Simulation summary

compound  symmetry  method  result
monoclinic N1 P1 S2 Sc4  #10  DFT (r2SCAN)  Sc 3d orbital occupancy per atom 1.7; normalized first moment of the occupied Sc 3d projected density of states about EF -3.41 eV; P 3p orbital occupancy per atom 4.0; normalized first moment of the occupied P 3p projected density of states about EF -3.64 eV; N 2p orbital occupancy per atom 4.3; normalized first moment of the occupied N 2p projected density of states about EF -4.03 eV
trigonal F6 Os1 Rb2  #164  hybrid DFT (HSE06)  calculated minimum direct band gap 2.34 eV